First-principles data

compound & symmetry & case & method & remark & net spin moment [μB per atom] \\
\hline
BCo6Sn2 (111) & Fm-3m & t_film = 8.6 Å & r2SCAN+rVV10 & doubtful & 0.82 \\
CoPt3Ni3 & - & (010) film, about 7 Å thick (on the ordered crystal's own axes), with Au for the outermost Pt & HSE & - & 0.84 \\
MnIr3 & Pm-3m & (111) surface, 6.5 Å film & r²SCAN & - & 0.82 \\
Co2Ni7 & P-31m & - & r²SCAN & - & 0.97 \\
2H-vanadium diselenide & - & - & HSE03 & - & 0.33 \\
C2Ga2MnMo3 (11-20) & P3m1 & t_film = 4.5 Å & GGA-PBEsol & - & 0.33 \\
iron(II) pyrophosphate (010) & P21/c & t_film = 4.9 Å & r2SCAN+rVV10 & - & 0.73 \\
Co2CrGe & Fm-3m & - & LDA+SOC & - & 1.00 \\